Simulation summary

Compound	Space group	System	Theory	Remark	Result
V2Pt2Se5Te3	P3m1, No. 156	on the lattice of Ta2Pt2Se5Te3	r²SCAN+rVV10	-	spin polarisation near the Fermi level 65.23 %; largest local spin magnetic moment μ_spin 1.613 Bohr magnetons
Ti2FeIr2CuGa2	P-4m2, No. 115	P-4m2 order with 67% unlike pairs	PBEsol	doubtful	spin polarisation near the Fermi level 17.22 %; largest local spin magnetic moment μ_spin 1.125 Bohr magnetons
In3TiSn2O6	C2/m	C2/m order with 67% unlike pairs	vdW-DF2	doubtful	spin polarisation near the Fermi level -1.83 %
KPrS2	R-3m	-	PBEsol	-	spin polarisation near the Fermi level 100 %; largest local spin magnetic moment μ_spin 1.905 Bohr magnetons